DFT results

Q: What does LAK on r²SCAN geometries give for a Ga atom (bonded to 4 O; to 5 O without the defect; 2.29 Å from the defect) at an O vacancy (charge +2; the missing O was bonded to 2 In and 1 Ga; nearest metals In at 2.2 Å, In at 2.2 Å, Ga at 2.3 Å, Ga at 3.5 Å and Ga at 3.5 Å) in amorphous indium-gallium oxide (1:1 In:Ga) (remark: such values missed their lab check; a learned potential made the glass)?
A: The quadrupole coupling C_Q of ⁷¹Ga is -16.2 MHz.

Task: estimate the LAK on r²SCAN geometries result for a Ga atom (with a share of the trapped electrons; neighbours O at 1.84, 1.84 and 1.95 Å; nearest metal In at 2.68 Å; 1.63 Å from the defect) at an O vacancy (charge 0; the missing O was bonded to 1 In and 2 Ga; nearest metals In at 1.6 Å, Ga at 1.6 Å, Ga at 2.5 Å, Ga at 3.3 Å and Ga at 3.6 Å) in InGaZnO₄ in a low-density amorphous state at 4.75 g/cm³ (remark: such values missed their lab check; a learned potential made the glass; includes a lasting rearrangement of the glass).
Answer: quadrupole coupling C_Q of ⁷¹Ga 16.4 MHz and field-gradient asymmetry η 0.20

Q: What does r2SCAN give for a Ga atom (neighbours O at 1.78, 1.84 and 1.89 Å; H at 1.71 Å; nearest metal Zn at 2.98 Å; 1.71 Å from the defect) at an O vacancy holding one H (charge -1; as H on metal; the missing O was bonded to 1 In and 2 Ga; nearest metals Ga at 1.9 Å, In at 2.0 Å, Ga at 2.7 Å, Zn at 3.1 Å and Zn at 3.3 Å) in amorphous In-Ga-Zn oxide (In:Ga:Zn = 2:1:1) (remark: such values missed their lab check; a learned potential made the glass; it may ionize in a larger cell; metals trap two of the electrons, and in HSE06 such forms are almost never as stable as charge +1)?
A: The quadrupole coupling C_Q of ⁷¹Ga is -23.3 MHz and the field-gradient asymmetry η is 0.54.

Task: estimate the r²SCAN with semicore states result for a Ga atom (bonded to 4 O at 1.82 to 1.87 Å) in amorphous In-Ga-Zn oxide (In:Ga:Zn = 1:3:2) (defect-free, quenched sample 2) (remark: such values missed their lab check; a learned potential made the glass).
Answer: quadrupole coupling C_Q of ⁷¹Ga -7.4 MHz

Task: estimate the r²SCAN with semicore states result for a Ga atom (bonded to 5 O at 1.83 to 2.02 Å) in amorphous mixed oxide of indium, gallium and zinc in the atomic proportions 1:4:1 (quenched, defect-free, sample ID 1) (remark: such values missed their lab check; a learned potential made the glass).
Answer: quadrupole coupling C_Q of ⁷¹Ga -20.4 MHz

Task: estimate the HSE06 on r²SCAN geometries result for a Ga atom (bonded to 4 O; 3.76 Å from the defect) at an O vacancy holding one H (charge +1; as H on metal; the missing O was bonded to 2 In, 1 Ga and 1 Zn; nearest metals In at 1.8 Å, Zn at 2.2 Å, Ga at 2.2 Å, In at 2.5 Å and Zn at 3.4 Å) in amorphous mixed oxide of indium, gallium and zinc in the atomic proportions 1:3:6 (remark: such values missed their lab check; a learned potential made the glass; includes a lasting rearrangement of the glass).
Answer: quadrupole coupling C_Q of ⁷¹Ga 19.3 MHz

Task: estimate the HSE06 on r²SCAN geometries result for a Ga atom (neighbours O at 1.77, 1.78 and 1.82 Å; nearest metal Ga at 3.20 Å; 2.11 Å from the defect) at an O vacancy (charge +2; the missing O was bonded to 2 In and 1 Ga; nearest metals Ga at 2.1 Å, In at 2.4 Å, In at 2.7 Å, Ga at 3.0 Å and Ga at 3.4 Å) in amorphous indium-gallium oxide (1:2 In:Ga) (remark: such values missed their lab check; a learned potential made the glass).
Answer: quadrupole coupling C_Q of ⁷¹Ga 63.6 MHz and field-gradient asymmetry η 0.10

Q: What does LAK on r²SCAN geometries give for a Ga atom (with a share of the trapped electrons; neighbours O at 1.90, 1.91 and 1.96 Å; nearest metal Ga at 2.49 Å; 1.59 Å from the defect) at an O vacancy holding one H (charge -1; as H on metal; the missing O was bonded to 3 Ga; nearest metals Ga at 1.6 Å, Ga at 1.6 Å, Ga at 2.1 Å, Ga at 3.3 Å and Ga at 3.4 Å) in amorphous-phase Ga₂O₃ (remark: such values missed their lab check; a learned potential made the glass; metals trap two of the electrons, and in HSE06 such forms are almost never as stable as charge +1)?
A: The quadrupole coupling C_Q of ⁷¹Ga is -30.4 MHz and the field-gradient asymmetry η is 0.21.

Q: What does HSE06 on r²SCAN geometries give for a Ga atom (bonded to 5 O at 1.88 to 2.02 Å) (the higher in coupling of 2 such) in amorphous indium-gallium oxide (1:5 In:Ga) (quenched, defect-free, sample ID 2) (remark: such values missed their lab check; a learned potential made the glass)?
A: The quadrupole coupling C_Q of ⁷¹Ga is 22.8 MHz.

Q: What does HSE06 on r²SCAN geometries give for a Ga atom (bonded to 4 O; 3.41 Å from the defect) at an O vacancy (charge 0; the missing O was bonded to 3 In; nearest metals In at 1.8 Å, In at 2.0 Å, In at 2.6 Å, Ga at 3.4 Å and Ga at 4.0 Å) in amorphous mixed oxide of indium, gallium and zinc in the atomic proportions 1:2:1 (remark: such values missed their lab check; a learned potential made the glass; includes a lasting rearrangement of the glass)?
A: The quadrupole coupling C_Q of ⁷¹Ga is -13.8 MHz.

Q: What does HSE06 on r²SCAN geometries give for a Ga atom (bonded to 4 O; 3.48 Å from the defect) at an O vacancy holding one H (charge -1; as H on metal; the missing O was bonded to 1 Ga and 2 Zn; nearest metals Zn at 2.0 Å, Zn at 2.0 Å, Ga at 2.1 Å, In at 2.6 Å and Ga at 3.3 Å) in amorphous mixed oxide of indium, gallium and zinc in the atomic proportions 5:1:3 (remark: such values missed their lab check; a learned potential made the glass; metals trap two of the electrons, and in HSE06 such forms are almost never as stable as charge +1)?
A: The quadrupole coupling C_Q of ⁷¹Ga is 17.7 MHz.

Task: estimate the r2SCAN result for a Ga atom (neighbours O at 1.79, 1.84, 1.92 and 1.95 Å; nearest metal Zn at 2.73 Å; 2.45 Å from the defect) at interstitial H (charge +1; as a hydroxyl; nearest metals Ga at 2.5 Å, Zn at 2.6 Å, Zn at 2.6 Å, Ga at 2.7 Å and In at 2.7 Å) in amorphous mixed oxide of indium, gallium and zinc in the atomic proportions 1:1:2 (remark: such values missed their lab check; a learned potential made the glass).
Answer: quadrupole coupling C_Q of ⁷¹Ga -27.5 MHz and field-gradient asymmetry η 0.80

Task: estimate the r2SCAN result for a Ga atom (bonded to 4 O; 2.80 Å from the defect) at interstitial H (charge -1; as a hydroxyl; nearest metals Zn at 2.5 Å, Ga at 2.5 Å, In at 2.7 Å, Ga at 2.8 Å and Ga at 2.8 Å) in amorphous mixed oxide of indium, gallium and zinc in the atomic proportions 2:2:1 (remark: such values missed their lab check; a learned potential made the glass; metals trap two of the electrons, and in HSE06 such forms are almost never as stable as charge +1).
Answer: quadrupole coupling C_Q of ⁷¹Ga -18.6 MHz and field-gradient asymmetry η 0.36

Q: What does r2SCAN give for a Ga atom (bonded to 6 O; 3.96 Å from the defect) at interstitial H (charge -1; as H on metal; nearest metals In at 1.8 Å, In at 2.2 Å, Ga at 2.3 Å, In at 2.6 Å and Ga at 3.5 Å) in amorphous In-Ga oxide (In:Ga = 2:1) (remark: such values missed their lab check; a learned potential made the glass; usually not the lowest form at this charge)?
A: The quadrupole coupling C_Q of ⁷¹Ga is -17.0 MHz and the field-gradient asymmetry η is 0.86.

Q: What does LAK on r²SCAN geometries give for a Ga atom (bonded to 4 O at 1.79 to 1.91 Å) in amorphous mixed oxide of indium, gallium and zinc in the atomic proportions 1:1:4 (quenched, defect-free, sample ID 4) (remark: such values missed their lab check; a learned potential made the glass)?
A: The quadrupole coupling C_Q of ⁷¹Ga is 18.8 MHz.

Task: estimate the HSE06 on r²SCAN geometries result for a Ga atom (bonded to 4 O; 2.43 Å from the defect) at interstitial H (charge +1; as a hydroxyl; nearest metals Ga at 2.4 Å, Ga at 2.6 Å, Zn at 2.6 Å, Zn at 2.6 Å and Zn at 2.6 Å) in amorphous gallium-zinc oxide (1:1 Ga:Zn) (remark: such values missed their lab check; a learned potential made the glass; includes a lasting rearrangement of the glass).
Answer: quadrupole coupling C_Q of ⁷¹Ga -15.2 MHz